Relaxed structures from a DFT study of the reaction Al(CH3)3* → Al(CH3)2* + CH3* on Al-terminated RuAl(100) precovered with 5.6 Cl per nm²

They can include metastable forms and reference structures, such as a clean host or a free molecule. Learned potentials proposed many of the starting structures, and made any amorphous part.

A slab (Al48Cl6Ru36), relaxed in rev-vdW-DF2 with the first 48 atoms held:
90
Lattice="10.7907 0 0 -4.1503 9.9606 0 0 0 27.5" pbc="T T F"
Al 0 0 6
Al 4.15 0.83 6
Al 8.3 1.66 6
Al 1.66 2.49 6
Al 5.81 3.32 6
Al -0.83 4.15 6
Al 3.32 4.98 6
Al 7.471 5.81 6
Al 0.83 6.64 6
Al 4.98 7.471 6
Al -1.66 8.3 6
Al 2.49 9.131 6
Ru 2.075 0.415 7.496
Ru 6.225 1.245 7.496
Ru -0.415 2.075 7.496
Ru 3.735 2.905 7.496
Ru 7.886 3.735 7.496
Ru 1.245 4.565 7.496
Ru 5.395 5.395 7.496
Ru -1.245 6.225 7.496
Ru 2.905 7.056 7.496
Ru 7.055 7.886 7.496
Ru 0.415 8.716 7.496
Ru 4.565 9.546 7.496
Al 0 0 8.993
Al 4.15 0.83 8.993
Al 8.3 1.66 8.993
Al 1.66 2.49 8.993
Al 5.81 3.32 8.993
Al -0.83 4.15 8.993
Al 3.32 4.98 8.993
Al 7.471 5.81 8.993
Al 0.83 6.64 8.993
Al 4.98 7.471 8.993
Al -1.66 8.3 8.993
Al 2.49 9.131 8.993
Ru 2.075 0.415 10.489
Ru 6.225 1.245 10.489
Ru -0.415 2.075 10.489
Ru 3.735 2.905 10.489
Ru 7.886 3.735 10.489
Ru 1.245 4.565 10.489
Ru 5.395 5.395 10.489
Ru -1.245 6.225 10.489
Ru 2.905 7.056 10.489
Ru 7.055 7.886 10.489
Ru 0.415 8.716 10.489
Ru 4.565 9.546 10.489
Al 10.783 0.015 11.986
Al 4.133 0.844 11.982
Al 8.314 1.668 11.967
Al 1.658 2.486 12.008
Al 5.795 3.329 11.979
Al -0.807 4.139 12.003
Al 3.31 4.992 12.015
Al 7.459 5.803 11.964
Al 0.855 6.621 11.989
Al 4.983 7.461 11.983
Al -1.645 8.307 11.977
Al 2.475 9.12 11.977
Ru 2.041 0.383 13.541
Ru 6.226 1.234 13.502
Ru 7.895 3.736 13.489
Ru -1.242 6.224 13.491
Ru 7.088 7.895 13.476
Ru 0.415 8.717 13.498
Ru 4.535 9.537 13.47
Ru -0.395 2.069 13.573
Ru 3.709 2.93 13.55
Ru 1.252 4.533 13.592
Ru 5.382 5.423 13.554
Ru 2.937 7.086 13.566
Al 4.129 0.831 14.79
Al 8.307 1.655 14.776
Al 5.81 3.32 14.775
Al 7.486 5.81 14.782
Al 0.834 6.64 14.792
Al 5.032 7.528 14.932
Al 6.587 9.916 14.925
Al 1.667 2.444 15.033
Al -0.843 4.159 14.993
Al 3.317 5.017 15.028
Al -1.621 8.284 14.979
Al 2.454 9.14 14.987
Cl 5.819 8.713 16.837
Cl -1.323 4.252 17.11
Cl -1.395 8.107 17.119
Cl 2.275 9.449 17.124
Cl 1.752 2.022 17.151
Cl 3.574 5.298 17.162
